DFT results

| compound | symmetry | functional | remark | result | expt. |
|---|---|---|---|---|---|
| Mg2HfPt3 | P-3m1 | r2SCAN | - | CIE L* 83; colour parameter a* 3; CIELAB b* 22; CIELAB chroma 22 | - |
| cadmium oxide | R3m, No. 160 | r2SCAN | - | ab-plane effective electron mass 0.058 m0; electron mass parallel to the c-axis 0.078 m0 | CdO (Fm-3m): electron mass 0.2 m_e (300 K), electron mass 0.14 m_e |
| Hf4NbIr3 | I4/mmm, No. 139 | r2SCAN | metallic, and in good metals electrons carry most of the heat | bulk-to-shear modulus ratio 2.63; longitudinal elastic wave velocity (vl) 4.32 km s⁻¹; shear wave velocity 2.17 km s⁻¹; average speed of sound 2.43 km s⁻¹; Debye characteristic temperature 278 K; minimal lattice thermal conductivity (k_min) 0.71 W/(m·K) | - |
| Sr6N2Po3 | I4/mmm | r2SCAN+rVV10 | - | effective hole mass parallel to the ab plane 0.88 m0; hole effective mass along [001] 2.6 m0 | - |
| Pd2As2O7 | C2/m, No. 12 | r2SCAN | - | mean atoms-in-molecules (AIM) basin volume for Pd 19.6 Å³; mean atoms-in-molecules (AIM) basin volume for As 7.9 Å³; mean atoms-in-molecules (AIM) basin volume for O 14.4 Å³ | - |
| ordered Hf0.25Ti0.75N | Pm-3m, No. 221 | r2SCAN | - | average interband ε₂ between 800 and 2500 nm 5.4 | - |
| ordered Hf0.5Zr1.5S3 | C2/m, No. 12 | r2SCAN | - | interband part of Im ε(ω) at a photon energy of 3 eV 5.0; interband part of Im ε(ω) at a photon energy of 5 eV 8.1 | - |
| FeCo2Rh9 | P4/mmm, No. 123 | r2SCAN | - | V/N 13.4 Å³/atom | - |
| PuNi4Au | F-43m | r2SCAN | - | mean atoms-in-molecules (AIM) basin volume for Pu 17.3 Å³; mean atoms-in-molecules (AIM) basin volume for Ni 11.9 Å³; mean atoms-in-molecules (AIM) basin volume for Au 19.0 Å³ | - |
| Na2RhCuH6 | P-3m1, No. 164 | r2SCAN | - | density of states effective mass for electrons 1.1 m0; effective density of states in the conduction band at 300 K 2.9e+19 cm^-3; spacing of the two lowest CBs 1.32 eV; mh* 1.1 m0; hole DOS effective mass 2.3 m0; valence-band effective DOS at 300 K 8.8e+19 cm^-3 | - |
| C3H7O8Yb | P-1 | r2SCAN+rVV10 | - | μ_Yb 0.94 μB | - |
| Ba2PdO4 | I4/mmm, No. 139 | r2SCAN | - | saturation magnetization 0.017 T; degree of spin polarisation at the Fermi energy -5 % | - |
| potassium heptafluoroniobate | P21/c, No. 14 | r2SCAN | - | principal component of the electric field gradient at the niobium site 6.12 ×10²¹ V/m²; asymmetry parameter of the electric field gradient at Nb 0.42; magnitude of the Nb quadrupole coupling constant 47.3 MHz; Nb NQR frequency ν_NQR (highest line) 7.77 MHz | - |
| La3Ge5 | Cmcm, No. 63 | r2SCAN | - | number of 4p electrons per germanium atom in filled states 2.6; occupied Ge 4p band centre relative to EF -3.07 eV | - |
| Ba2Pd2Sn | Immm, No. 71 | r2SCAN | - | minimum Pd–Sn interatomic distance 2.80 Å; minimum Ba–Pd interatomic distance 3.38 Å | - |
| Ac2Fe2Si2C | C2/m | r2SCAN | - | minimum Fe–C interatomic distance 1.82 Å; minimum Fe–Si interatomic distance 2.35 Å; minimum Ac–C interatomic distance 2.83 Å | - |
| Ag2NpI8 | C2/m, No. 12 | r2SCAN+rVV10 | - | distance between nearest iodine atoms 2.74 Å; minimum Ag–I interatomic distance 2.76 Å; minimum Np–I interatomic distance 3.00 Å | - |
| Pd3Au2Sn2 | C2/m, No. 12 | r2SCAN | - | computed band-gap energy 0.00 eV | - |
| Ta4W3Pd | Pmmm, No. 47 | r2SCAN | - | average Bader charge of Ta 0.84 e; average Bader charge of W -0.72 e; average Bader charge of Pd -1.19 e | - |
| HfTiSnC | P-3m1, No. 164 | r2SCAN | - | V/N 16.1 Å³/atom | - |
| Ni2IrSn | P4/mmm | r2SCAN | - | interband part of Im ε(ω) at a photon energy of 3 eV 11; interband part of Im ε(ω) at a photon energy of 5 eV 7.8 | - |
| C7H9NO | Pc, No. 7 | r2SCAN+rVV10 | - | E_above_hull 125 meV atom⁻¹; cohesion energy 4.80 eV atom⁻¹; mass density 1.35 g/cc | - |
| AgC3O5N5 | P21/c | r2SCAN | - | mean atoms-in-molecules (AIM) basin volume for Ag 20.3 Å³; mean atoms-in-molecules (AIM) basin volume for C 7.7 Å³; mean atoms-in-molecules (AIM) basin volume for O 14.5 Å³; mean atoms-in-molecules (AIM) basin volume for N 11.3 Å³ | - |
| Sr2NiZn7 | P-4m2, No. 115 | r2SCAN | - | Sr 4d PDOS at EF (states/eV/Sr atom) 0.82; Ni 3d PDOS at EF (states/eV/Ni atom) 0.67; Zn 3d PDOS at EF (states/eV/Zn atom) 0.007 | - |